First-principles data

[IrCl5(H2O)]− in water, octahedral, doublet
functional: B3LYP-D4/C-PCM with no outer waters
maximum harmonic frequency ω_max: 3752 cm⁻¹

aqueous [MoOF5]²⁻, octahedral, doublet
functional: B3LYP-D4/C-PCM with no outer waters
maximum harmonic frequency ω_max: 950 cm⁻¹

[ZrF(H2O)7]³⁺ complex in water, dodecahedral, singlet
functional: B3LYP-D4/C-PCM with no outer waters
maximum harmonic frequency ω_max: 3813 cm⁻¹

[TaF(OH)5]− in water, octahedral, singlet
functional: B3LYP-D4/C-PCM with no outer waters
maximum harmonic frequency ω_max: 3830 cm⁻¹

[Fe(CH4N2S)(H2O)5]³⁺ complex in water, octahedral, sextet, ligand bound by 1 S; ligand, in any protonation state: thiourea
functional: B3LYP-D4/C-PCM with no outer waters
maximum harmonic frequency ω_max: 3805 cm⁻¹

[Zn(SO4)2(H2O)4]2- (solvent: water), octahedral, singlet, ligand bound by 2 sulfuryl O; ligand, in any protonation state: sulfate
functional: B3LYP-D4/C-PCM with no outer waters
maximum harmonic frequency ω_max: 3804 cm⁻¹

aqueous [CeF7]³⁻, capped octahedral, singlet
functional: B3LYP-D4/C-PCM with no outer waters
maximum harmonic frequency ω_max: 441 cm⁻¹

[Zr(O2)(OH)2(H2O)2] (solvent: water), roughly trigonal prismatic, singlet, ligand bound by 2 O; ligand, in any protonation state: peroxide
functional: B3LYP-D4/C-PCM with no outer waters
maximum harmonic frequency ω_max: 3826 cm⁻¹